Calculated properties

compound  symmetry  case  theory  remark  result
YMgAl₄  F-43m  -  OFR2  -  average volume per atom 19.1 Å^3/atom
Lu₄PdPtAl₂  Pmm2  -  PET-OMat-S (machine-learned potential)  -  lowest zone-center optical phonon frequency (negative if imaginary) 40.80 cm-1
W₃ZrS₇Te  P3m1  ε_biax = +1.6% in the (0001) plane  GFN1-xTB (tight binding)  doubtful: the gap is so narrow that the bands may be crossed or inverted  calculated direct band gap 0.413 eV
NaAg₂VS₃Se  Cm  -  r2SCAN meta-GGA  -  average volume per atom 31.2 Å^3/atom
Pt₃TeS₃Se₂  P3m1  ε_biax = -3% in the (0001) plane  HSE06+D3(BJ)  doubtful  calculated direct band gap 1.378 eV
Sc₃Ir₄Zn  R-3m  -  GGA-PBEsol  -  near-Fermi-level density of states (DOS, window half-width ≈ 0.2 eV) 0.365 states/eV per atom
Ca₅Au₄Mg  P4/mmm  uniaxial [001] strain of +2.4%  PBEsol+SOC  -  near-Fermi-level density of states (DOS, window half-width ≈ 0.2 eV) 0.569 states/eV per atom
Sr₂Ir  C2/m  -  GGA-PBEsol  -  calculated electronic band gap 0.00 eV